Calculated properties

a layer of atomic F on the stepped Mo(321) surface, 10.8 F atoms/nm²
functional: BEEF-vdW on rescaled rev-vdW-DF2 geometries
remark: the same calculation in rev-vdW-DF2 missed its lab check on pure metals
average binding energy per F with μ_F = E(HF, g) − ½ E(H2, g), negative if exothermic: -1.53 eV

a layer of atomic F on the Ru/Si-terminated CsCl-type RuSi(110) surface, 5.5 F atoms/nm²
functional: BEEF-vdW on rescaled rev-vdW-DF2 geometries
remark: the same calculation in rev-vdW-DF2 missed its lab check on pure metals; metastable, as a structure with another adatom moved lies lower
average binding energy per F with μ_F = E(HF, g) − ½ E(H2, g), negative if exothermic: -0.78 eV